Simulation summary

| Formula | System | Method | Remark | E_mix (reference: In4Te2SeS and Ga4Te2SeS sheets of the same type) [meV/atom] |
|---|---|---|---|---|
| In2Ga2Te2SeS | 2D sheet | r2SCAN | - | 9.445 |
| InGa3Te2SeS | 2D sheet | PBE+D3(BJ) | doubtful: it includes the strain energy of another functional's geometry | 17.30 |